First-principles data

Compound & Case & Method & Remark & Arsenic-75 quadrupolar coupling constant CQ [MHz] & Asymmetry parameter η & N↑ − N↓ in the atom's Voronoi cell [electrons] & s-projected spin magnetization within the atom's PAW sphere [electrons] & Np↑ − Np↓ in the atom's PAW sphere [electrons] \\
\hline
zinc-blende gallium arsenide & vacant arsenic site neighboring beryllium incorporated on the gallium sublattice, charge -1, spin 1/2, about Cs symmetry, nucleus: As with 4 Ga at 2.44 to 2.52 Å, 5.95 Å from the atom with the most spin, mean of 2 alike & HSE06 & this charge is never the stable one & 24.8 & 0.69 & 0.026 & 0.005 & 0.011 \\